| Formula | System | Theory | Remark | Result |
|---|---|---|---|---|
| free-standing (100) slab of polar orthorhombic (Pca21) Hf₀.₅Zr₀.₅O₂ with 6 cation layers | [001] polar axis, Hf and Zr on alternating atomic planes, H₂O adsorbed on both surfaces at 1 per 26 Å² each | r²SCAN+rVV10 | not checked against measurements; sensitive to the arrangement of H | vacuum level (VL) offset of the +P face with respect to the −P face -0.21 eV; IE shift vs. bare film (from bulk Ev, avg. of both faces) -0.69 eV |
| the first intermediate in the aqueous cleavage of the Si-N bond of Si(NH2)2F-NHSiH3 (a cluster model of silicon nitride) by H3PO4 | 6 further explicit waters, etchant at 1 mol/L, associative path; at this point: adduct | ωB97M-V/SMD//B3LYP-D4 | - | Si–N(leaving group) Wiberg bond index 0.79; IAO charge on the central Si atom 1.80 e; intrinsic atomic orbital (IAO) charge of the departing nitrogen -1.18 e; Wiberg bond order of the new Si–O bond 0.59 |
| Si-alloyed polar Pca2₁ HfO₂ with Si on 3.12% of cation sites | cell and ions relaxed to zero stress, single Hf₃₁SiO₆₄ SQS cell, single-domain state, 1 along the long axis, 3 along P measured from the fluorite phase | GGA-PBEsol | not checked against measurements | piezoelectric strain constant d33 -2.0 pm/V; piezoelectric strain constant d31 -4.6 pm/V; piezoelectric strain constant d32 -1.7 pm/V; piezoelectric strain constant d15 -5.3 pm/V; piezoelectric strain constant d24 9.6 pm/V; thin-film piezoelectric coefficient d33,f along c, substrate-clamped -3.80 pm/V |
| gaseous (CH2SiH2)2 | name: 1,3-disilacyclobutane | ωB97M-V//ωB97X-D3(BJ) | - | vertical ionisation energy (VIE) 9.81 eV; adiabatic ionisation energy 9.14 eV |